Simulation summary

Q³ α-cristobalite SiO2(101) surface (4.9 SiOH nm⁻²), band of the Si-C stretch of CH2 bonded to C and Si (mixed with the symmetric Si-O stretch of O bonded to two Si; skeletal bend at Si bonded to C, two Cl and O; one mode per cell) at the reacting site after the step O-H* + Si(nPr)Cl3 → O-Si(nPr)Cl2* + HCl, 1.6 nm² surface cell / GGA-PBEsol (remark: not checked against measurements; the product may have lower forms; rough, from few k-points) / IR intensity per cell summed over both in-plane directions 63 km/mol